Calculated properties

A substitutional hafnium dopant (Hf(C)) in diamond (C) (charge +1, spin 1/2, about Cs symmetry, nucleus: C with 4 C at 1.51 to 1.55 Å, 2.26 Å from the atom with the most spin, mean of 2 alike) was studied in DFT-HSE06, where its principal ¹³C hyperfine value (smallest in size) equals 8.34 MHz, its principal ¹³C hyperfine value (middle in size) equals 8.73 MHz, its principal ¹³C hyperfine value (largest in size) equals 15.5 MHz and its core-polarization part of the isotropic ¹³C hyperfine coupling equals -2.02 MHz.
thermal ALD of Co films on the (0001) surface of Co with Cp2Co as precursor and O2 as coreactant (doses: 10 Pa for 2 s then 100 Pa for 10 s, with 5 s purges) was studied in a mean-field microkinetic model on rev-vdW-DF2 (worse than guessing on published processes) (remark: this model missed its lab check; the growth of metal is probably false, as such processes give oxides; may miss an oxide, with no Hubbard U; the model has no sink for the precursor's carbon, so any that stays limits growth; no growth of Co, with solid Co3O4 favoured; that may be false, as this functional puts deposition too far uphill), where its net Co growth per cycle (100 °C) equals 0.00 atoms/nm² and its net Co growth per cycle (200 °C) equals 0.00 atoms/nm².